{"compound": "BaHfF₆", "space_group": "R3̄", "method": "DFT-r2SCAN", "electronic permittivity by r2SCAN": 2.32}
{"compound": "CsLuTe2", "space_group": "R-3m", "method": "DFT-HSE06", "calculated least direct gap [eV]": 2.63}
{"compound": "Ca2SBr2", "space_group": "P63/mmc", "method": "DFT-HSE06", "calculated band gap [eV]": 4.62}
{"compound": "La₂HfTiO₆", "space_group": "P2₁/c", "method": "DFT-r2SCAN", "energy of formation [eV per atom]": -3.53}
{"compound": "Cs2BaGe4", "space_group": "R3m", "method": "DFT-r2SCAN", "net moment [μB per atom]": 0.00}
{"compound": "Cs2PbI2Cl2", "space_group": "I4/mmm", "method": "DFT-r2SCAN", "volume [Å³ per atom]": 44.5}
{"compound": "MgHf₂Ta₄Rh₄", "space_group": "R3̄m", "method": "DFT-PBE", "density [g/cm³]": 13.42, "energy above competing phases [meV/atom]": 56, "cohesive energy [eV/atom]": 6.87, "states at Fermi level [per eV per atom]": 0.74}
{"compound": "Ba2HfTiO6", "space_group": "P4mm", "method": "DFT-HSE06", "calculated band gap [eV]": 4.05, "observed": "BaHf0.5Ti0.5O3 (alloy, amorphous): optical gap 4.6 eV (film, spectroscopic ellipsometry)"}